Computed values

According to SCAN+rVV10, substitutional hafnium on the scandium site (Hf(Sc)) (site 3 of 3) in rhombohedral Sc2Se3 (scandium sesquiselenide) in #148 (1 in every 16 substituted) (remark: doubtful) has a net spin moment of the cell of 0.958 μB.
According to PET-OMAD-S (machine-learned potential), rhombohedral PdRhSe3 in #148 (remark: without LO-TO splitting) has a top optical phonon of 242 cm⁻¹.
According to r2SCAN+D3(BJ), substitutional indium on the rhodium site (In(Rh)) in L10 VRh (1 in every 16 substituted) has a density of states within about 0.4 eV of the Fermi level of 0.914 states/eV per atom.
According to DFT-LDA, the (010) surface of CaAg2GeF8 in Cmmm (3.8 Å film) (remark: doubtful: it includes the strain energy of another functional's geometry) has a surface energy of 0.22 J/m².